| crystal | symmetry | functional | electronic density of states near the Fermi level (within about 0.2 eV) [states/eV per atom] |
|---|---|---|---|
| In3Pt4Y2 | No. 164 | HLE17 | 0.480 |